DFT results

Compound & Symmetry & Case & Method & Remark & Result & measured \\
\hline
YIn5N6 & C2/m & on the lattice of YSc5N6 & rev-vdW-DF2 & doubtful & reciprocal of the direction-averaged inverse hole effective mass 0.511 m_0 & - \\
KLaNBr & R3m & - & PET-OMat-S+D3(BJ) (machine-learned potential) & - & arithmetic mean of the Voigt and Reuss shear moduli 20.83 GPa; Hill-averaged Young's modulus 54.15 GPa; elastic constant C11 82.54 GPa; elastic constant C12 40.81 GPa; elastic constant C13 23.59 GPa; elastic constant C33 69.63 GPa & - \\
zinc-blende InSb & F-43m & -1.5% (001) biaxial strain & r2SCAN meta-GGA & doubtful: the gap is so narrow that the bands may be crossed or inverted & calculated electronic band gap 0.0 eV & unstrained InSb (F-43m): band gap = 0.17 eV (298 K) \\
In2BPSb2 & P3m1 & - & DFT (PBE) & - & density of states within about 0.2 eV of the Fermi energy 0.145 states/eV per atom; arithmetic mean of the Voigt and Reuss shear moduli 24.41 GPa; Hill-averaged Young's modulus 63.51 GPa; elastic constant C11 78.28 GPa; elastic constant C12 36.89 GPa; elastic constant C13 34.73 GPa & - \\
Ge7Si3 & R3m & - & PET-OMat-S (machine-learned potential) & - & atomic volume 23 Å³ per atom & - \\
LaBiIn2O6 & P-3m1 & (0001) biaxial strain, ε∥ = -2.4%, ε⊥ = 0 & DFT (PBEsol) & - & reciprocal of the direction-averaged inverse hole effective mass 1.836 m_0; total energy per atom referenced to zero strain 19.54 meV/atom; average in-plane stress (tensile positive) -8.798 GPa & - \\
SnGe3 & P-4m2 & - & PBEsol+SOC & - & formation energy from the elements 0.0 eV/atom & - \\
Cs2Sn2Cl3I3 & P-4m2 & - & DFT (PBE) & - & lowest q = 0 optical phonon frequency ν_opt (minus sign if imaginary) -132.4 1/cm & - \\
CsRbClI & P4mm & -2.4% (001) biaxial strain & MACE-MPA-0 (machine-learned potential) & - & atomic volume 49 Å³ per atom & - \\
RuRh2CoAl4 & P4mm & - & DFT (PBE) & - & atomic volume 13 Å³ per atom & - \\
B2 KBr & - & - & B3LYP & - & calculated minimum direct band gap 5.955 eV & KBr (Fm-3m): band gap = 7.4 eV \\
MgSnN2 & P3m1 & -1.6% (11-20) biaxial strain & DFT (PBE) & - & unit cell dimension a 3.422 Å; cell parameter along the c axis 5.506 Å; mass density 5.015 g/cc; mean nearest-neighbour distance 2.052 Å; shortest N–neighbor distance in the first coordination shell 2.005 Å; longest N bond length in the first coordination shell 2.151 Å & - \\
Ag2ZnHgAs2S6 & P1 & - & HSE06@PBE & - & calculated electronic band gap 2.4 eV & - \\
cubic K2SnBr6 & Fm-3m & - & r2SCAN meta-GGA & - & unit cell dimension a 10.63 Å; mass density 3.734 g/cc; mean nearest-neighbour distance 2.870 Å; shortest Br–neighbor distance in the first coordination shell 2.616 Å; longest Br bond length in the first coordination shell 2.616 Å & a = 10.5 Å (J1_1 (K2PtCl6 type), diffraction); K2SnBr6 (phase not stated): density = 3.783 g/cm³ \\
Re2S3Se & P3m1 & - & PBE+D3(BJ) & - & mass density 8.752 g/cc; mean nearest-neighbour distance 2.413 Å; unit cell dimension a 3.140 Å; cell parameter along the c axis 12.17 Å; average nearest-neighbor distance at the 6-coordinate Re site 2.433 Å & - \\
HfZr3Si8 & Amm2 & - & optB88-vdW & - & density of states within about 0.4 eV of the Fermi energy 0.251 states/eV per atom & - \\
Sn2Si3Ge5 & Imm2 & -1.5% uniaxial strain along [010] & r2SCAN meta-GGA & - & unit cell dimension a 4.072 Å; b lattice parameter 20.04 Å; cell parameter along the c axis 5.815 Å; mass density 4.792 g/cc; mean nearest-neighbour distance 2.437 Å; shortest Si–neighbor distance in the first coordination shell 2.390 Å & - \\
CaIrS2O & Cmcm & at 10 GPa & r²SCAN0 & - & calculated electronic band gap 0.0 eV & - \\
Mo3ReS4Se4 & P3m1 & -0.75% biaxial strain in the (0001) plane & r²SCAN+rVV10 & - & density of states within about 0.4 eV of the Fermi energy 0.184 states/eV per atom; spin polarization around the Fermi energy 49.39 %; maximum site-projected spin moment 0.781 μB & - \\
Ba3Al2Si2 & Immm & +2% biaxial strain in the (010) plane & DFT (PBEsol) & - & density of states within about 0.2 eV of the Fermi energy 0.505 states/eV per atom; total energy per atom referenced to zero strain 5.595 meV/atom; average in-plane stress (tensile positive) 1.540 GPa & - \\
ScIn2N3 & Cmc21 & -0.5% uniaxial strain parallel to [001] & r2SCAN meta-GGA & - & unit cell dimension a 10.64 Å; b lattice parameter 6.140 Å; cell parameter along the c axis 5.586 Å; mass density 5.762 g/cc; mean nearest-neighbour distance 2.123 Å; shortest In–neighbor distance in the first coordination shell 2.163 Å & - \\
gamma-Ge3N4 & - & - & DFT (PBEsol) & - & mass density 6.528 g/cc; mean nearest-neighbour distance 1.924 Å; unit cell dimension a 8.230 Å; shortest Ge nearest-neighbor distance 1.897 Å & density = 6.57 g/cm³ (γ, spinel), a = 8.213 Å (γ, spinel) \\
Ba2ZrTiO6 & Fm-3m & - & SCAN & - & atomic volume 14 Å³ per atom & - \\
TbFeGa4 & Cmcm & - & DFT (PBE) & - & atomic volume 17 Å³ per atom & - \\